First-principles data

A thin film exposing the (010) face of BiIn (around 8 Å in thickness, indices relative to the ordered structure's axes, outermost In exchanged for Ga) was studied in HSE06, where its vacuum work function equals 4.21 eV.